DFT results

HSE06@PBE run on rhombohedral K₂SeBr₃Cl₃ (R3̄m, rhombohedral), SL with (m, n) = (2, 2) finished: calculated Eg = 2.8 eV
GGA-PBE run on trigonal Cd₄TeSSe₂ (P3m1, trigonal), SL with (m, n) = (1, 1) (remark: doubtful: it includes the strain energy of another functional's geometry) finished: formation energy per atom = -0.6 eV per atom
rev-vdW-DF2 run on TiReS2TeSe (P3m1), 1 + 1 superlattice finished: ρ = 6.640 g/cm^3, average nearest-neighbour interatomic distance = 2.492 Å, lattice parameter along the a axis = 3.411 Å, c = 12.53 Å, average bond length from Te to its 3 closest atoms = 2.790 Å, average bond length from Se to its 3 closest atoms = 2.536 Å
WC run on monoclinic Ba₂AsPBr₂ (Pc, monoclinic), SL with (m, n) = (2, 2) (remark: doubtful: it includes the strain energy of another functional's geometry) finished: formation energy per atom = -1.1 eV per atom